Simulation summary

* CuRbCs₄O₂Se (space group P4/mmm, No. 123): DFT-PBEsol calculated maximum gap around the Fermi energy 0.770 eV, calculated energy of the lowest unoccupied state relative to the highest occupied state 0.770 eV
* ZnSn₂PbS₄ (space group P1, No. 1), gallium incorporated on the zinc sublattice (Ga(Zn)), 1 in 4: PBEsol+D3(BJ) calculated maximum gap around the Fermi energy 0.914 eV, calculated energy of the lowest unoccupied state relative to the highest occupied state 0.000 eV
* GaScO₃ (space group C2/c, No. 15), hydrogen incorporated on the oxygen sublattice (H(O)) (next to 1 Ga and 2 Sc), 1 in 24: DFT-HSE06 calculated maximum gap around the Fermi energy 3.870 eV, calculated energy of the lowest unoccupied state relative to the highest occupied state 1.240 eV, total spin moment per cell 1 μ_B, largest single-site spin moment (m_max) 0.125 μ_B
* tetragonal MoSrO₄, cobalt incorporated on the molybdenum sublattice (Co(Mo)), 25% Co: DFT-PBEsol calculated maximum gap around the Fermi energy 1.395 eV, calculated energy of the lowest unoccupied state relative to the highest occupied state 0.000 eV
* LiNbO3-type ZnSnO3 (space group R3c), Zr substituting for Sn, 1 in 8: DFT-HSE06 calculated maximum gap around the Fermi energy 3.478 eV, calculated energy of the lowest unoccupied state relative to the highest occupied state 3.478 eV [observed: undoped ZnSnO3 (R3c): band gap 3.4 eV]
* Zn₂CdMg₂O₅ (space group C2, No. 5): DFT-HSE06 calculated maximum gap around the Fermi energy 2.910 eV, calculated energy of the lowest unoccupied state relative to the highest occupied state 2.910 eV
* Al₂TiCl₈ (space group C2/c, No. 15), neutral titanium vacancy (V(Ti)), 44-atom cell: r2SCAN+D3(BJ) calculated maximum gap around the Fermi energy 1.042 eV, calculated energy of the lowest unoccupied state relative to the highest occupied state 0.065 eV
* CaH2PbO2Br2 (space group Cm), Cl substituting for Br (site 2 of 2), 1 in 8: DFT-r2SCAN calculated maximum gap around the Fermi energy 3.741 eV, calculated energy of the lowest unoccupied state relative to the highest occupied state 3.741 eV